Computed values

r2SCAN predicts that WMo3N4 in Cmce (remark: doubtful: the cells may differ in a second way, such as a distortion that only some of them made, so their differences needn't come from the stated change) has a density of states N(E) averaged over approximately EF ± 0.4 eV of 0.457 states/eV per atom.